Simulation summary

At the hybrid DFT (HSE06) level, Fe substituting for Ni (FeNi) in NiRh5Ta2 (Pbam) (sublattice concentration 1/4) shows a spin polarization P close to the Fermi level of 4.95 % and a largest local magnetic moment (spin contribution) of 3.295 Bohr magnetons.

At the DFT (r2SCAN) level, RuCo3Si8 (Fmmm) shows a D(E) averaged from about 0.4 eV below to about 0.4 eV above E_F of 0.408 states/eV per atom.

According to DFT-PBEsol, Sn3AuNa2 (P63/mmc) has an E_f of -0.29 eV atom⁻¹.

At the DFT (r2SCAN) level, a neutral Pd-on-La antisite in La2Pd6B (P-3m1) (27-atom cell) shows an average outward movement of the atoms coordinating the defect site of -0.088 Å and a displacement d_max of the most displaced host atom of 0.257 Å.

At the hybrid DFT (HSE06) level, Al3RhTi4 (P1) shows a D(E) averaged from about 0.4 eV below to about 0.4 eV above E_F of 0.578 states/eV per atom.

According to WC, the (110) surface of Ti2FeCoSb2 (I-42d) (4.1 Å film) (remark: doubtful: it includes the strain energy of another functional's geometry) has a surface energy of 1.77 J/m2.

According to hybrid DFT (HSE06), Sc8Y (I4/mmm) (remark: doubtful: it includes the strain energy of another functional's geometry) has an E_f of 0.09 eV atom⁻¹.

According to DFT (r2SCAN), a (110) film of Cs2CrF6 (about 13 Å thick, with H for the outermost F) (remark: doubtful: the smearing may have much effect on the result) has an ionisation energy of 5.70 eV.

At the DFT-PBEsol level, AgLaSeTe (R-3m) shows a lowest zone-center optical phonon frequency (negative if imaginary) of 15.54 cm^-1.

At the DFT (r2SCAN) level, the (11-20) surface of AcGaF6 (R-3m) (10.7 Å film) shows an ionisation energy of 9.42 eV.

At the DFT-PBEsol level, Bi2Rh2Sr(100) surface (P21/m) (9.6 Å slab) shows a D(E) averaged from about 0.2 eV below to about 0.2 eV above E_F of 0.735 states/eV per atom.

At the revPBE0 level, Ge2Bi2STe4 (R3m) shows a theoretical maximum bandgap in the neighbourhood of the Fermi energy of 1.455 eV and a theoretical E_gap (HOMO-LUMO) of 1.455 eV.

At the optB88-vdW level, a neutral Al vacancy in Ca5Zn2Al (Fmmm) (32-atom cell, from the pure elements) (remark: doubtful: it includes the strain energy of another functional's geometry) shows a formation enthalpy of 1.62 eV.

According to PET-OMat-S (machine-learned potential), the (110) surface of Nb5Mo4Co (P4/mmm) (6.8 Å film) has a surface energy of 2.44 J/m2.

According to hybrid DFT (HSE06), Ga2AsSb(100) surface (Pmn21) (8.3 Å slab) has a theoretical electronic band gap of 1.40 eV. When bulk GaAs0.5Sb0.5 (alloy, F-43m) is measured, the band gap is 0.81 eV.

At the vdW-DF-cx level, Cd3S2Te(11-20) surface (P3m1) (4.3 Å slab) shows a theoretical minimum vertical band gap of 2.337 eV.

At the hybrid DFT (HSE06) level, Ca3HfZr2N6 (C2/m) shows a theoretical minimum vertical band gap of 1.742 eV.

According to hybrid DFT (HSE06), Bi2AsS2 (C2/m) has a unit-cell parameter a of 10.94 Å, a lattice constant b of 4.060 Å, a cell length c of 12.84 Å, a density of 7.043 g/cm3, a mean nearest-neighbour distance of 2.545 Å and a β angle of the conventional unit cell of 113.0 deg.

At the hybrid DFT (HSE06) level, BiRuSb(010) surface (P21/c) (6.8 Å slab) shows a theoretical minimum vertical band gap of 0.298 eV.

According to DFT-PBEsol, a neutral In-on-La antisite in La2Pt3Zn4In (P-4m2) (30-atom cell) has a D(E) averaged from about 0.4 eV below to about 0.4 eV above E_F of 0.500 states/eV per atom.

At the DFT-PBEsol level, Cd substituting for Ag (CdAg) in Al4Ag (I4/mmm) (sublattice concentration 1/5) (remark: doubtful) shows a D(E) averaged from about 0.4 eV below to about 0.4 eV above E_F of 0.354 states/eV per atom.

At the PET-MAD-S 1.6+D3(BJ) (machine-learned potential) level, Zn3CdSn4As6Sb2 (P1) shows a K_0 of 55 GPa.

At the hybrid DFT (HSE06) level, Cu substituting for Zn (site 2 of 2) in CdHgZn2Se4 (P1) (1 in 8) shows a theoretical maximum bandgap in the neighbourhood of the Fermi energy of 1.162 eV and a theoretical E_gap (HOMO-LUMO) of 0.000 eV.

At the MACE-MPA-0 (machine-learned potential) level, potassium tetrahydridoborate(100) surface (P42/nmc) (9.3 Å slab) shows a surface energy of 0.32 J/m2.